Formula, Symmetry, Functional, Result
LaYCr2O8, I-4m2, DFT-HSE06, calculated min. direct gap 2.20 eV
Pb2Cu2Br7, C2/m, DFT-HSE06, calculated min. direct gap 1.25 eV; bandgap calculated with spin–orbit coupling (SOC) 1.17 eV
ZnGaON, Pca21, GW (G₀W₀@r2SCAN), calculated min. direct gap 3.01 eV; spectral weight of the quasiparticle peak at the VBM 0.78; QP weight at the CBM 0.82; bandgap calculated with spin–orbit coupling (SOC) 3.01 eV; calculated direct band gap with SOC 3.01 eV
K2AsTe2, Pnma, DFT-HSE06, calculated min. direct gap 1.78 eV; bandgap calculated with spin–orbit coupling (SOC) 1.59 eV; calculated direct band gap with SOC 1.68 eV
Fe2PaVO8, I-4m2, DFT-HSE06, calculated min. direct gap 1.93 eV; bandgap calculated with spin–orbit coupling (SOC) 1.69 eV
C6H14N2, P21/c, DFT-HSE06, calculated min. direct gap 5.91 eV; bandgap calculated with spin–orbit coupling (SOC) 5.89 eV
KSn2Br5, I4/mcm, DFT-HSE06, calculated min. direct gap 3.15 eV; bandgap calculated with spin–orbit coupling (SOC) 2.91 eV; calculated direct band gap with SOC 3.08 eV
C15H13ClN2O2, P-1, r2SCAN+rVV10, calculated min. direct gap 2.73 eV
RbNa2LiCl4, Cmcm, DFT-HSE06, calculated min. direct gap 6.56 eV; bandgap calculated with spin–orbit coupling (SOC) 6.54 eV
KCu2RuBr8, P-1, DFT-HSE06, calculated min. direct gap 0.84 eV
C15H17N3OS, P-1, DFT-HSE06, calculated min. direct gap 3.40 eV; bandgap calculated with spin–orbit coupling (SOC) 3.39 eV
PbCrReO6, P312, DFT-HSE06, calculated min. direct gap 1.90 eV; bandgap calculated with spin–orbit coupling (SOC) 1.61 eV
CuSbTe, C2/m, DFT-HSE06, calculated min. direct gap 0.46 eV; bandgap calculated with spin–orbit coupling (SOC) 0.00 eV
Y6TeS12, R-3, DFT-HSE06, calculated min. direct gap 0.18 eV; bandgap calculated with spin–orbit coupling (SOC) 0.16 eV; calculated direct band gap with SOC 0.16 eV
Ca2AgCuF8, P-1, DFT-HSE06, calculated min. direct gap 3.46 eV
CsRb2KSb2O5, Cm, DFT-r2SCAN, calculated min. direct gap 3.19 eV; bandgap calculated with spin–orbit coupling (SOC) 3.18 eV